Calculated properties

We ran WC on Cu2F3 (R-3c) (in the unit cell of Ag2F3) and found that its density of states within about 0.2 eV of the Fermi level is 1.016 states/eV per atom, its spin polarisation near the Fermi level is -99.60 % and its largest spin moment on one atom is 0.401 μB.

We ran SevenNet-0 (machine-learned potential) on β-quartz SiO2 (-1.2% (0001) biaxial strain) and found that its energy relative to the unstrained cell is 1.756 meV/atom and its mean in-plane stress, positive in tension is -1.674 GPa.

We ran CHGNet 0.3.0+D3(BJ) (machine-learned potential) on RbKMnF4 (I4mm) and found that its shear modulus (Hill average) is 15.81 GPa, its Young's modulus (Hill average) is 42.29 GPa, its elastic constant C11 is 86.95 GPa, its elastic constant C12 is 24.40 GPa, its elastic constant C13 is 24.46 GPa and its elastic constant C33 is 70.93 GPa.

When BePdF6 (R-3) (-3.6% (0001) biaxial strain) is calculated with revPBE, the theoretical smallest direct gap is 1.664 eV.